First-principles data

According to AM05, N on the O site (site 3 of 5) in monoclinic GeO7Sc2Si (space group No. 8) (doped with 14.3% nitrogen) has a net μ_spin per cell of 1 Bohr magnetons and a maximum spin magnetic moment on a single atom of 0.531 Bohr magnetons.
At the WC level, Zr on the Al site (4-fold site) in theta-Al2O3 (on 1 of 12 sublattice sites) shows a net μ_spin per cell of 1 Bohr magnetons and a maximum spin magnetic moment on a single atom of 0.616 Bohr magnetons.
At the GGA-PBEsol level, a neutral Na-site vacancy in monoclinic HNaO (24 atoms per supercell) shows a net μ_spin per cell of 1 Bohr magnetons and a maximum spin magnetic moment on a single atom of 0.061 Bohr magnetons.
According to HSE, F on the O site (site 1 of 4) in Ruddlesden–Popper Li2Nb2O7Sr (space group No. 63) (on 1 of 14 sublattice sites) (remark: doubtful) has a net μ_spin per cell of 0.000 Bohr magnetons and a maximum spin magnetic moment on a single atom of 0.000 Bohr magnetons.
At the vdW-DF-cx level, a neutral Cd vacancy in CdCl2-type CdBr2 (space group R-3m) (36-atom cell) shows a net μ_spin per cell of 2 Bohr magnetons and a maximum spin magnetic moment on a single atom of 0.236 Bohr magnetons.
At the r²SCAN level, B on the Si site (next to 1 C) in trigonal CGe2Si2Sn (space group No. 156) (ε_biaxial = -2%, strain plane (0001) in the ordered-cell basis, B doping level 25%) (remark: doubtful) shows a net μ_spin per cell of 0.347 Bohr magnetons and a maximum spin magnetic moment on a single atom of 0.062 Bohr magnetons.
At the GGA-PBE level, a neutral Mo-site vacancy in trigonal MoSSe3W (space group No. 156) (24 atoms per supercell) (remark: doubtful) shows a net μ_spin per cell of 0.377 Bohr magnetons and a maximum spin magnetic moment on a single atom of 0.066 Bohr magnetons.
At the LDA level, Bi substituting for Ge in GeSiO4 (space group C2221) (1 in 4) shows a net μ_spin per cell of 1 Bohr magnetons and a maximum spin magnetic moment on a single atom of 0.216 Bohr magnetons.
According to HSE03, a neutral Si vacancy (site 1 of 3) in open-framework Si (Si24) (60 atoms per supercell) (remark: doubtful) has a net μ_spin per cell of 2 Bohr magnetons.
According to GGA-PBEsol, Tl on the Cd site in trigonal CdTe2Zn (space group No. 156) (on 1 of 9 sublattice sites) (remark: doubtful) has a net μ_spin per cell of 0.498 Bohr magnetons and a maximum spin magnetic moment on a single atom of 0.085 Bohr magnetons.
According to r²SCAN, Al substituting for Co in CoF2 (space group P42/mnm) (under -1.6% of biaxial strain in the (001) plane, 1 in 8) has a net μ_spin per cell of 20 Bohr magnetons and a maximum spin magnetic moment on a single atom of 2.563 Bohr magnetons.
According to GGA-PBE, triclinic CoGe4Ru7Si4 (space group No. 1) (dopants far apart) has a net μ_spin per cell of 2.023 Bohr magnetons and a maximum spin magnetic moment on a single atom of 0.817 Bohr magnetons.
At the GGA-PBE level, W on the Ta site in monoclinic Li5O5Ta (space group No. 12) (on 1 of 6 sublattice sites) shows a net μ_spin per cell of 0.998 Bohr magnetons and a maximum spin magnetic moment on a single atom of 0.708 Bohr magnetons.
According to GGA-PBE, Se on the Cl site (next to 4 Bi, 4 Cl, 4 F and 1 Na) in tetragonal BiCl2F2Na (space group No. 99) (on 1 of 8 sublattice sites) has a net μ_spin per cell of 1 Bohr magnetons and a maximum spin magnetic moment on a single atom of 0.319 Bohr magnetons.
At the GGA-PBE level, neutral Cu in an interstitial position in rhombohedral HfSb2Zn (space group No. 160) (28 atoms per supercell) (remark: doubtful) shows a net μ_spin per cell of 0.260 Bohr magnetons and a maximum spin magnetic moment on a single atom of 0.059 Bohr magnetons.
According to HSE, Pb on the Ga site in chalcopyrite AgGaTe2 (on 1 of 8 sublattice sites) (remark: doubtful) has a net μ_spin per cell of 1 Bohr magnetons.
At the GGA-PBEsol level, Al substituting for Ge in alpha-PbO2-type GeO2 (space group Pbcn) (1 in 8) shows a net μ_spin per cell of 0.991 Bohr magnetons and a maximum spin magnetic moment on a single atom of 0.095 Bohr magnetons.
According to TPSS, a neutral Al vacancy (site 2 of 3) in InAl5Sb6 (space group C222) (24-atom cell) (remark: doubtful) has a net μ_spin per cell of 0.359 Bohr magnetons and a maximum spin magnetic moment on a single atom of 0.030 Bohr magnetons.
According to RPBE, Ga on the Zn site (next to 3 S and 1 Te) in rhombohedral STeZn2 (space group No. 160) (doped with 7.14% gallium) has a net μ_spin per cell of 0.926 Bohr magnetons and a maximum spin magnetic moment on a single atom of 0.269 Bohr magnetons.
At the r²SCAN level, a neutral Ba-site vacancy (site 1 of 2) in orthorhombic Ba2MoO8RuSr2 (space group No. 38) (28 atoms per supercell) shows a net μ_spin per cell of 2 Bohr magnetons and a maximum spin magnetic moment on a single atom of 0.684 Bohr magnetons.
At the LDA level, neutral Co on the Cu site in tetragonal Co2CuS4 (space group No. 141) (28 atoms per supercell) (remark: doubtful) shows a net μ_spin per cell of 0.000 Bohr magnetons and a maximum spin magnetic moment on a single atom of 0.000 Bohr magnetons.
At the r²SCAN level, N on the O site (4-fold site) in orthorhombic O4SiSn (space group No. 65) (doped with 25% nitrogen) shows a net μ_spin per cell of 1 Bohr magnetons.
According to GGA-PBEsol, N substituting for O in Al6O (space group R-3m) (1 in 4) (remark: doubtful) has a net μ_spin per cell of 0.153 Bohr magnetons and a maximum spin magnetic moment on a single atom of 0.021 Bohr magnetons.
At the r²SCAN+rVV10 level, N on the O site (site 1 of 3) in thortveitite-type Cd2O7V2 (on 1 of 21 sublattice sites) shows a net μ_spin per cell of 1 Bohr magnetons and a maximum spin magnetic moment on a single atom of 0.509 Bohr magnetons.